Computed values

crystal & system & functional & remark & result \\
\hline
zinc-blende boron monophosphide & V_P, N$_{defect}$ = 1e20 cm^-3, charge state +1, free-carrier scattering omitted & PBEsol (partly with r2SCAN force constants) + T-matrix and Boltzmann transport & the same calculation in r2SCAN missed its lab check on dopants that give free carriers; from a small supercell, whose images affect the defect strongly; a lower structure may have been missed; this charge state may not be the stable one & lattice thermal conductivity at room temperature with a boundary scattering length of 20 nm 22.8 W m⁻¹ K⁻¹; lattice thermal conductivity at room temperature with a boundary scattering length of 100 nm 44.5 W m⁻¹ K⁻¹; lattice thermal conductivity at room temperature with a boundary scattering length of 1000 nm 74.6 W m⁻¹ K⁻¹ \\
bond-cleaving attack of HF on the Si–O bond of the Si cluster model SiH(SiH$_{3}$)$_{2}$-OH in water & plus 3 explicit H2O, etchant conc. 1 M, proceeding associatively & DLPNO-CCSD(T)/CBS//B3LYP-D4 plus ωB97M-V/SMD solvation & this method missed its lab check & ΔG(separated reactants → reactant complex) at 25 °C 24.5 kJ/mol; Gibbs free energy change for forming the intermediate adduct from the separated reactants at 25 °C 74.4 kJ/mol; Gibbs free energy of the product complex relative to the separated reactants at 25 °C 9.8 kJ/mol \\
P-site-doped InP (F-43m) with 7.3×10²⁰ Ge atoms per cm³ (3.7% of that sublattice) & ordered neutral dopants, r2SCAN+rVV10 lattice parameters of the pristine host, spin-orbit coupling neglected & LAK on r2SCAN geometries & not checked against measurements; its carriers are neither clearly free nor bound & doping-induced conduction band edge shift (aligned at the host cores) 0.065 eV; retained spectral weight at the conduction band minimum (CBM) 97 %; proportion of the CBM wavefunction residing on Ge 0.9 %; conduction band edge spin splitting (minority minus majority) 0.003 eV \\
surface reaction SiCl$_{2}$I$_{2}$* → SiClI$_{2}$* + Cl* on the Si-terminated IrSi(011) surface (axes b < a < c) & - & RPBE//rev-vdW-DF2 & only an estimate, as no saddle converged; the reactant is unbound in this method, so this means little & E$_{a}$ from the adsorbed reactant 0.78 eV \\
a shorted capacitor of wurtzite AlN (0001) between Ti-ended TiN(111) electrodes & 12 cation planes thick, rock-salt TiN strained to fit the film, abrupt single-domain model & RPBE on r2SCAN+rVV10 geometries & not checked against measurements; sensitive to spin & out-of-plane electric field in the film (negative when opposite to the polarization) 1.2 MV/cm \\
free-standing Hf$_{0.5}$Zr$_{0.5}$O$_{2}$ slab (parent phase: non-polar orthorhombic Pbcn, orientation: (100), cation layers: 6) & cations ordered in alternating Hf and Zr planes, 1 H$_{2}$O added to each face of the 30 Å² surface cell, Miller indices for a 4.9 × 5.7 × 5.2 Å cell & one-shot HSE06 on r2SCAN+rVV10 orbitals and geometries & not checked against measurements; sensitive to the arrangement of H; the k-mesh can miss a band edge & electron affinity from the bulk CBM, averaged over both surfaces 1.52 eV \\
a-In-Zn-O (cation ratio In:Zn = 1:3) & Zn atom (neighbours O at 1.87, 1.87 and 1.89 Å; nearest metal Zn at 3.10 Å; 2.71 Å from the defect) at an O vacancy (charge +2; the missing O was bonded to 1 In and 3 Zn; nearest metals Zn at 2.0 Å, Zn at 2.3 Å, In at 2.6 Å, Zn at 2.7 Å and Zn at 3.3 Å) & r2SCAN ΔSCF & not checked against measurements; a learned potential made the glass; without the cell's charged background, about 0.2 eV higher per unit of positive charge & Zn 2p core-level shift (CLS) from the mean Zn binding energy in the pristine film 0.28 eV \\
the gas-phase dissociative ionization e⁻ + SiH3(dmp) → SiH2(dmp) + H⁺ + 2 e⁻ & dmp: 3-dimethylaminopropyl & ωB97M-V//ωB97X-D3(BJ) & not checked against measurements & thermodynamic threshold energy at 0 K 17.33 eV \\
monoclinic (P21/c) ZrO2 with Y on 6.25% of the cation sites and Ta on 6.25% of the cation sites & stress-free, one quasi-random Zr28Y2Ta2O64 cell & PBEsol & not checked against measurements & short lattice constant of the pseudocubic cell 5.135 angstrom; intermediate pseudo-cubic cell parameter 5.216 angstrom; longest pseudocubic lattice constant 5.300 angstrom \\
reaction of adsorbed MoO(OH)Br$_{2}$ with adsorbed H to form adsorbed MoOBr$_{2}$ and adsorbed H$_{2}$O on the Si-terminated (110) facet of Mo$_{3}$Si & - & RPBE//rev-vdW-DF2 & this method puts whole depositions too far uphill & energy of reaction with all species adsorbed separately 0.05 eV \\
reaction Ru(cyclo[C(CHCH3)CHCHCHCH])(dmpd)* → Ru(dmpd)* + cyclo[C(CHCH3)CHCHCHCH]* on Ru(10-11) & dmpd: 2,4-dimethylpentadienyl & r2SCAN+rVV10//rev-vdW-DF2 & this method puts whole depositions too far uphill; close to its periodic image, so may depend on the cell's size & energy of reaction with all species adsorbed separately -1.13 eV \\
rhombohedral lanthanum aluminum oxide & Mg replacing Al (Mg$_{Al}$), lowest formation energy configuration for each q & HSEsol & rough, as the host's stress is far from linear; not checked against measurements & relaxation volume at charge +1, Fermi level at the top of the valence band 8.1 Å3; charge-state +1 relaxation volume, Fermi level pinned to the conduction band edge 6.3 Å3 \\
a-Si$_{3}$N$_{4}$ with an areal density of 4.3 per nm² for NH$_{2}$ and 4.3 per nm² for NH & reaction CH3O3S* + H* → MeSO3H at a full inhibitor layer of methanesulfonic acid (bound by MeSO3H + NH2* → CH3SO3* + NH3; 3.4 per nm²), supercell area of 1.16 nm² & transition-state theory on rev-vdW-DF2//r2SCAN+rVV10 & r2SCAN+rVV10 missed its lab check on layers' densities and losses; its edge-sharing tetrahedra may be unusually reactive; one patch of a glass that a learned potential made; the slab has a lower form & E$_{A}$ (Arrhenius) for volatile product desorption at 250 °C 0.98 eV; log10 k$_{des}$ (k$_{des}$ in s⁻¹) for the gaseous product at 250 °C 7.9 \\
hydrogen transfer from adsorbed Ta(NH$_{3}$)I to the N-terminated ε-TaN(10-11) surface to form adsorbed Ta(NH$_{2}$)I & - & r2SCAN+rVV10//rev-vdW-DF2 & this method puts whole depositions too far uphill & energy of reaction with all species adsorbed separately -1.57 eV \\
densified amorphous SiO2 & reaction Si-O + HF → Si-F + H-O of one molecule with one Si-O bond, at one 1.62 Å bond picked as typical, with the attacked Si bonded to 4 O, and the leaving O to 2 Si at an angle of 139° to the bond & r2SCAN+rVV10 & barely checked against measurements; the glass is a bond-switching model; probably about 0.2 eV too low, to judge by coupled cluster on molecules; the attacked bond doesn't fully break & E(TS) − E(free molecule) − E(empty glass) 1.03 eV; transition-state energy above the molecule's lowest state beside the bond 1.11 eV \\
forward step Ni(CH$_{3}$CH(CH$_{3}$)NCHCHNC(CH$_{3}$)CH$_{3}$)* → Ni* + CH$_{3}$CH(CH$_{3}$)NCHCHNC(CH$_{3}$)CH$_{3}$* on the mixed Ni/Si-terminated NiSi(111) surface & - & optB88-vdW//rev-vdW-DF2 & this method puts whole depositions too far uphill; the surface itself rearranges & energy of reaction with all species adsorbed separately -0.24 eV \\